{"formula": "RbNaZnF6", "sg": "P312", "xc": "r2SCAN", "remark": "doubtful: a missing or small moment may come from starting with too little spin, or none; without LO-TO splitting", "highest zone-center phonon [cm⁻¹]": 493}
{"formula": "CoFe2", "sg": "P-3m1", "case": "under biaxial strain of -3% in the (0001) plane", "xc": "r2SCAN", "remark": "without LO-TO splitting", "highest zone-center phonon [cm⁻¹]": 328}
{"formula": "ordered Zn0.5Hg0.5TiO3", "sg": "R3", "xc": "vdW-DF3-opt2", "remark": "doubtful: the cell and its end members may not have kept one structure", "energy of mixing from ZnTiO3 and HgTiO3 in the R-3 structure [meV/atom]": 15.54}
{"formula": "MnFeCaGe2", "sg": "I-4m2", "xc": "PBEsol", "volume [Å³ per atom]": 16.2}
{"formula": "AgMgSe2O6", "sg": "C2/m", "xc": "r2SCAN+D3(BJ)", "formation energy [eV per atom]": -1.13}
{"formula": "YSc4", "sg": "I4/mmm", "xc": "r2SCAN", "bulk modulus [GPa]": 49}
{"formula": "AuRb2Cl", "sg": "R3m", "xc": "HSE06", "calculated band gap [eV]": 3.01}
{"formula": "MgK2GeTe4", "sg": "I-42m", "case": "at the lattice parameters of K2MgSnTe4", "xc": "PBEsol", "lowest optical phonon at the zone centre (negative if imaginary) [cm⁻¹]": 48.71}
{"formula": "Be2Ge2BiSb3", "sg": "C2", "xc": "HISS", "calculated band gap [eV]": 0.59}
{"formula": "CuRuY", "sg": "Imma", "case": "under biaxial strain of -2% in the (001) plane", "xc": "PBEsol", "volume [Å³ per atom]": 16.3}
{"formula": "TlLiSSe", "sg": "I212121", "xc": "PBEsol", "lowest optical phonon at the zone centre (negative if imaginary) [cm⁻¹]": 48.70}
{"formula": "SnIn3", "sg": "Pm-3m", "xc": "BEEF-vdW", "calculated band gap [eV]": 0.00, "measured": "SnIn3 (I4/mmm): band gap = 0 eV (a metal, no gap)"}
{"formula": "SnKS3", "sg": "P-1", "case": "under biaxial strain of -1.5% in the (001) plane", "xc": "HSE06", "calculated smallest direct gap [eV]": 2.669}
{"formula": "Al3CuRu2", "sg": "P4/mmm", "xc": "BEEF-vdW", "density of states within about 0.4 eV of the Fermi level [states/eV per atom]": 0.414}
{"formula": "SnAg2S2Te", "sg": "Cmc21", "xc": "GW (G₀W₀@r2SCAN)", "calculated band gap [eV]": 0.87}
{"formula": "Al3Au4Ti", "sg": "P4/mmm", "xc": "HSE06", "bulk modulus [GPa]": 143}